With r²SCAN, we obtain for ordered Mg0.75Cd0.25S (No. 215) (at 600 K) a phonon frequency at 50% of cumulative κ_lat (grain size 100 nm) of 95 cm⁻¹ and a phonon frequency at 90% of cumulative κ_lat (grain size 100 nm) of 182 cm⁻¹. Calculations on conduction electrons in Aurivillius-phase SBT (No. 36) with HSE06 + spin-orbit coupling yield a thermopower S with 1e+18 carriers/cm³ at 600 K of -569 μV K⁻¹, a thermopower S with 1e+19 carriers/cm³ at 600 K of -372 μV K⁻¹, a thermopower S with 1e+20 carriers/cm³ at 600 K of -186 μV K⁻¹ and a thermopower S with 1e+21 carriers/cm³ at 600 K of -63 μV K⁻¹. Calculations on Ba2AuScO4 (P4/mmm) (at 300 K) with r²SCAN yield a κ_lat (a axis) of 3.5 W m⁻¹ K⁻¹, a lattice contribution to the b-axis thermal conductivity of 3.5 W m⁻¹ K⁻¹ and a lattice thermal conductivity along the c axis of 3.7 W m⁻¹ K⁻¹. Calculations on conduction electrons in silver(I,III) oxide (No. 14) with r2SCAN + spin-orbit coupling (remark: The undoped crystal's own electrons and holes change the coefficient by 10 μV/K or more up to 10¹⁹ per cm³ at 300 K, up to 10²⁰ at 600 K and up to 10²¹ at 900 K, and the second set's often at heavier doping and lower temperature too. Those values hang on the gap, and on giving electrons and holes the same relaxation time. r2SCAN usually makes a gap too narrow. HSE06 gives these bands a gap of 0.84 eV) yield a thermopower S with 1e+18 carriers/cm³ at 900 K of -65 μV K⁻¹, a thermopower S with 1e+19 carriers/cm³ at 900 K of -70 μV K⁻¹, a thermopower S with 1e+20 carriers/cm³ at 900 K of -106 μV K⁻¹ and a thermopower S with 1e+21 carriers/cm³ at 900 K of -142 μV K⁻¹. With HSE06 + spin-orbit coupling, we obtain for conduction electrons in ScInS2 (No. 166) a thermopower S with 1e+18 carriers/cm³ at 600 K of -635 μV K⁻¹, a thermopower S with 1e+19 carriers/cm³ at 600 K of -439 μV K⁻¹, a thermopower S with 1e+20 carriers/cm³ at 600 K of -246 μV K⁻¹ and a thermopower S with 1e+21 carriers/cm³ at 600 K of -89 μV K⁻¹. With r²SCAN, we obtain for BaCu4TiO(PO4)4 (No. 90) (at 300 K) a κL ∥ a (within one 100 nm grain) of 2.5 W m⁻¹ K⁻¹, a lattice thermal conductivity along the b axis within a single 100 nm grain of 2.5 W m⁻¹ K⁻¹ and an intragranular κ_lat along the c axis (grain size 100 nm) of 1.5 W m⁻¹ K⁻¹. Calculations on Ba3Sc2H2O5 (No. 139) (at 300 K) with r²SCAN yield a median phonon MFP for thermal transport of 78 nm, a v_median of heat-carrying phonons of 2.6 km/s and a median lifetime of heat-carrying phonons of 27 ps. Calculations on p-type carriers in dicopper trioxide (No. 43) with r2SCAN + spin-orbit coupling (remark: The undoped crystal's own electrons and holes change the coefficient by 10 μV/K or more up to 10¹⁸ per cm³ at 300 K, up to 10²⁰ at 600 K and up to 10²¹ at 900 K, and the second set's often at heavier doping and lower temperature too. Those values, of which some even have their sign reversed, hang on the gap, and on giving electrons and holes the same relaxation time. r2SCAN usually makes a gap too narrow. HSE06 gives these bands a gap of 1.52 eV; The holes are so heavy that they may hop rather than move in bands, which the calculation assumes) yield a thermopower S with 1e+18 carriers/cm³ at 600 K of -314 μV K⁻¹, a thermopower S with 1e+19 carriers/cm³ at 600 K of -293 μV K⁻¹, a thermopower S with 1e+20 carriers/cm³ at 600 K of 101 μV K⁻¹ and a thermopower S with 1e+21 carriers/cm³ at 600 K of 304 μV K⁻¹. With r2SCAN+U, we obtain for Ba2TaWO6 (No. 225) (at 300 K) a median phonon MFP for thermal transport of 24 nm, a v_median of heat-carrying phonons of 2.8 km/s and a median lifetime of heat-carrying phonons of 10 ps. With r2SCAN+rVV10, we obtain for HfTeSe (No. 12) a √⟨u²⟩ per Cartesian component for Hf at 298 K of 0.099 angstrom, a √⟨u²⟩ per Cartesian component for Te at 298 K of 0.095 angstrom and a √⟨u²⟩ per Cartesian component for Se at 298 K of 0.094 angstrom. Calculations on ordered CdTe0.75Se0.25 (No. 215) with r2SCAN+rVV10 and r2SCAN yield a dimensionless Fröhlich coupling strength for electrons of 0.306, an electron polaron stabilization energy of 6.7 meV, an electron-polaron mass m_pol of 0.094 m0, a Fröhlich polaron coupling constant for holes of 0.772, a hole-polaron binding energy Eb of 17 meV and a hole polaron effective mass of 0.75 m0. Calculations on Sr2BN2F (No. 62) with r²SCAN yield a u_rms(N) along a at 298 K of 0.108 angstrom, a root-mean-square displacement of nitrogen atoms along b at 298 K of 0.119 angstrom, a root mean square atomic displacement (N, ∥ c, 298 K) of 0.106 angstrom, a u_rms(F) along a at 298 K of 0.107 angstrom, a root-mean-square displacement of fluorine atoms along b at 298 K of 0.108 angstrom and a root mean square atomic displacement (F, ∥ c, 298 K) of 0.110 angstrom.